DFT results

Hf(NEtMe)4 adsorbed on bare MgO(100), molecularly adsorbed at 0.71 per nm² by rev-vdW-DF2//r2SCAN+rVV10 (remark: not checked against measurements) -> adsorption energy, negative when adsorption is favourable -1.26 eV
O3 adsorbed on α-quartz SiO2(0001) with 9.7 F per nm², coverage 0.70 per nm², intact by ωB97M-V//r2SCAN+rVV10 (remark: not checked against measurements) -> adsorption energy, negative when adsorption is favourable -0.20 eV
Ru(PF3)5 adsorbed on Ru(0001) precovered with 5.7 CO per nm², 1.59 nm² cell by optB88-vdW//rev-vdW-DF2 (remark: the same calculation in rev-vdW-DF2 missed its lab check on clean surfaces) -> surface binding energy of the adsorbate, E_b (negative if bound) -0.90 eV, adsorption energy penalty vs. the clean surface (positive = weaker binding) -0.16 eV
WF6(ads) on Si-terminated t-WSi2(112) (I precoverage = 4.8 nm⁻²), 1.24 nm² surface supercell by optB88-vdW//rev-vdW-DF2 (remark: the same calculation in rev-vdW-DF2 missed its lab check on clean surfaces) -> surface binding energy of the adsorbate, E_b (negative if bound) -0.34 eV
SiH2I2 on an otherwise clean Al(111) surface, molecularly adsorbed at 0.91 per nm² by r2SCAN+rVV10 (remark: this method missed its lab check) -> adsorption energy, negative when adsorption is favourable -1.39 eV
CO2 adsorbed on bare GaN(10-10), coverage 1.01 per nm², intact by ωB97M-V//r2SCAN+rVV10 (remark: not checked against measurements) -> adsorption energy, negative when adsorption is favourable -1.89 eV
BCl3 on GaAs(100)-(2×2) terminated by As-S dimers, molecularly adsorbed at 0.78 per nm² by ωB97M-V//r2SCAN+rVV10 (remark: not checked against measurements) -> adsorption energy, negative when adsorption is favourable -0.65 eV
atomic Cl adsorbed on Si-terminated Mo3Si(110) precovered with 17.7 Si per nm², 1.35 nm² cell by optB88-vdW//rev-vdW-DF2 (remark: the same calculation in rev-vdW-DF2 missed its lab check on clean surfaces; the search may have missed a lower arrangement of the layer) -> surface binding energy of the adsorbate, E_b (negative if bound) -3.52 eV, adsorption energy penalty vs. the clean surface (positive = weaker binding) -0.20 eV
N2H4 adsorbed on (211)-oriented rhodium after prior adsorption of 1.7 C₅H₅ groups per nm², 1.78 nm² surface supercell by optB88-vdW//rev-vdW-DF2 (remark: the same calculation in rev-vdW-DF2 missed its lab check on clean surfaces; the search may have missed a lower arrangement of the layer) -> surface binding energy of the adsorbate, E_b (negative if bound) -1.45 eV
H2 on Mo(110) in the presence of preadsorbed EtCp (2.3 ligands/nm²), 1.75 nm² surface supercell by r2SCAN+rVV10//rev-vdW-DF2 (remark: the same calculation in rev-vdW-DF2 missed its lab check on clean surfaces; an adsorbed state may be short-lived; it may split as it lands) -> surface binding energy of the adsorbate, E_b (negative if bound) -0.29 eV
SiMe3(NHSiMe3) adsorbed on hydroxylated monoclinic HfO2(-111), with 2.3 terminal OH, 2.3 bridging OH and 2.3 H2O per nm², molecularly adsorbed at 0.76 per nm² by RPBE-D3//r2SCAN+rVV10 (remark: not checked against measurements) -> adsorption energy, negative when adsorption is favourable -0.96 eV
CHF3 adsorbed on bare rutile-phase SnO2(110), molecularly adsorbed at 0.78 per nm² by r2SCAN+rVV10 (remark: not checked against measurements; depends on the slab's thickness) -> adsorption energy, negative when adsorption is favourable -0.78 eV